LaIr₂B₂C in I4/mmm; HISS; D(E) averaged from about 0.2 eV below to about 0.2 eV above EF: 0.298 states/eV per atom
Si₅C in P3m1, -0.8% equibiaxial strain in (0001); hybrid DFT (HSE06); D(E) averaged from about 0.2 eV below to about 0.2 eV above EF: 0.026 states/eV per atom; elastic strain energy: 1.605 meV/atom; average in-plane normal stress (+ tensile, − compressive): -1.934 GPa
CsCu4S3 in P4/mmm; revTPSS (remark: doubtful: the average over energy may be far from the value at the Fermi level itself, and can even change the other way); D(E) averaged from about 0.2 eV below to about 0.2 eV above EF: 0.524 states/eV per atom
VW2C2N in Amm2; SOGGA; D(E) averaged from about 0.2 eV below to about 0.2 eV above EF: 0.137 states/eV per atom
Ta₅W in P4/mmm; rev-vdW-DF2; D(E) averaged from about 0.2 eV below to about 0.2 eV above EF: 1.159 states/eV per atom
Ta₂W₂Ti in C2/m; r2SCAN+SOC; D(E) averaged from about 0.2 eV below to about 0.2 eV above EF: 0.975 states/eV per atom
LaTi2Ir3 in P4/mmm; LAK (remark: doubtful); D(E) averaged from about 0.2 eV below to about 0.2 eV above EF: 0.251 states/eV per atom
ZrMo2N in P4/nmm; DFT (r2SCAN); D(E) averaged from about 0.2 eV below to about 0.2 eV above EF: 0.496 states/eV per atom